Calculations on a (11-20)-oriented Ga1 Mg1 O4 Sc1 surface (space group R3m) (4.9-Å-thick slab) with PBEsol yield an E_vac − E_CBM of 2.56 eV.